Within MACE-MPA-0 (machine-learned potential), YNi2B2C (yttrium nickel borocarbide) (I4/mmm, #139) ((110)-plane biaxial strain: +3%, cell clamped out of plane) is found to have an E(ε) − E(0) of 23.66 meV/atom and an average in-plane stress (tensile positive) of 10.64 GPa.